Relaxed structures from a DFT study of these cases:
- a 2-atom Mg cluster on bare NiAl(110)
- a single Mg adatom on bare NiAl(110)
- a 3-atom Mg cluster on bare NiAl(110)
- a 4-atom Mg cluster on bare NiAl(110)

They can include metastable forms and reference structures, such as a clean host or a free molecule. Learned potentials proposed many of the starting structures, and made any amorphous part.

A slab (Al32Mg4Ni32), relaxed in RPBE with the first 32 atoms held:
68
Lattice="11.4299 0 0 -5.7149 8.0822 0 0 0 24.6" pbc="T T F"
Al 1.429 0 2
Al 4.286 0 2
Al 7.144 0 2
Al 10.001 0 2
Ni 0 2.021 2
Ni 2.858 2.021 2
Ni 5.715 2.021 2
Ni 8.572 2.021 2
Al -1.429 4.041 2
Al 1.429 4.041 2
Al 4.286 4.041 2
Al 7.144 4.041 2
Ni -2.858 6.062 2
Ni 0 6.062 2
Ni 2.858 6.062 2
Ni 5.715 6.062 2
Ni 0 0 4.021
Ni 2.858 0 4.021
Ni 5.715 0 4.021
Ni 8.572 0 4.021
Al -1.429 2.021 4.021
Al 1.429 2.021 4.021
Al 4.286 2.021 4.021
Al 7.144 2.021 4.021
Ni -2.858 4.041 4.021
Ni 0 4.041 4.021
Ni 2.858 4.041 4.021
Ni 5.715 4.041 4.021
Al -4.286 6.062 4.021
Al -1.429 6.062 4.021
Al 1.429 6.062 4.021
Al 4.286 6.062 4.021
Ni -2.857 6.062 6.005
Al 1.437 0.016 6.12
Al 4.278 0.016 6.121
Ni 0 2.021 6.105
Ni 2.858 2.032 6.107
Ni 5.715 2.021 6.105
Ni 8.572 2.01 6.107
Al -1.437 4.026 6.12
Al 1.424 4.045 6.126
Al 4.291 4.045 6.127
Al 7.152 4.026 6.121
Ni 0.006 6.062 6.076
Ni 2.857 6.062 6.098
Ni 5.709 6.062 6.077
Al 1.423 8.079 6.127
Al 4.291 8.079 6.126
Ni 0.014 0.002 8.146
Ni 5.699 0.002 8.15
Ni -0.014 4.04 8.146
Ni 5.731 4.04 8.149
Ni 2.858 4.075 8.113
Al -4.254 6.063 8.063
Al -1.461 6.061 8.062
Ni 2.858 8.05 8.113
Ni 2.857 0.056 8.218
Ni 8.573 3.986 8.217
Al 7.135 1.976 8.295
Al 10.01 1.976 8.294
Al 1.42 2.066 8.294
Al 4.295 2.066 8.295
Al 1.399 6.062 8.323
Al 4.316 6.062 8.323
Mg -1.302 4.398 10.399
Mg 7.028 4.403 10.401
Mg -4.413 7.727 10.399
Mg -1.314 7.715 10.401
